dissociative (e,2e) reaction of gas-phase GeClBr3 leading to neutral GeBr3 and the Cl⁺ ion by ωB97M-V//ωB97X-D3(BJ) (remark: not checked against measurements) => 0 K thermochemical threshold energy 16.62 eV
SiO2 on (11-20)-oriented SiC (4H polytype), Si atom (bonded to 1 F at 1.58 Å and 3 C at 1.83 to 1.87 Å; bonded to the added F; 0.7 Å into the 4H-SiC from the interface) at a Si dangling bond (backed by three C) with added F (charge +1; spin moment 1 μB; at the interface) in a stack by r2SCAN ΔSCF on HSE06 geometries (remark: atoms' shifts narrowly missed their lab check; one small model of the interface; the mean of any spin-split line; includes a wider rearrangement of the stack; the frozen core made Si's shifts 12% too large in test molecules) => Si 2p core-level shift relative to the mean binding energy inside defect-free 4H-SiC 1.14 eV